formula & space group & functional & bulk modulus B [GPa] & experiment \\
\hline
epsilon-Ag3Sn & - & r²SCAN & 90 & - \\
2H-BaMnO3 & P6_3/mmc & r²SCAN+U & 93 & - \\
orthorhombic Lu2S2Se & Immm & r²SCAN+rVV10 & 59 & - \\
monoclinic ordered HgAs0.5P1.5 & Pc & r²SCAN+rVV10 & 61 & - \\
rhombohedral Cu3S3SeV & R3m & r²SCAN+rVV10 & 48 & - \\
CsSrAsSe4 & Pnma & r²SCAN+rVV10 & 19 & - \\
orthorhombic FN2Nb2O & Cmmm & GGA-PBEsol & 255 & - \\
SrGaO3 & Pm-3m & r²SCAN & 151 & - \\
cubic Sc2O (scandium oxide) & Fd-3m & GGA-PBEsol & 109 & - \\
hexagonal Rh3Sn2Ge (rhodium tin germanide) & P-6 & r²SCAN & 153 & - \\
monoclinic ordered Rb0.5K0.5CaWReO8 & P2 & r²SCAN & 47 & - \\
cubic O6RaRbWY & F-43m & r²SCAN & 144 & - \\
rhombohedral ordered Cd0.8Zn0.2Te & R3m & r²SCAN+rVV10 & 44 & - \\
tetragonal AsHgLiS4 & I-4 & r²SCAN+rVV10 & 34 & - \\
hexagonal CSi & P6cc & r²SCAN & 174 & CSi (phase not stated): bulk modulus = 224 GPa \\
hexagonal B3BeO2Sc4 & P-6m2 & r²SCAN & 172 & - \\
orthorhombic intermetallic RhGa3 & Cmcm & r²SCAN & 113 & - \\
AgCrP2S6 & P312 & r²SCAN & 52 & - \\
hexagonal NPW2 & P-6m2 & r²SCAN & 313 & - \\
NiSnO3 & R-3 & r²SCAN+U & 183 & - \\
cubic TmIrTe (thulium iridium telluride) & F-43m & r²SCAN+rVV10 & 127 & - \\
trigonal KLu2CuO4 (potassium lutetium copper oxide) & P-3m1 & r²SCAN & 108 & - \\
trigonal Zr5Cl4 (zirconium chloride) & P-3m1 & r²SCAN & 33 & - \\
monoclinic O2TeY2 & C2/c & r²SCAN & 65 & - \\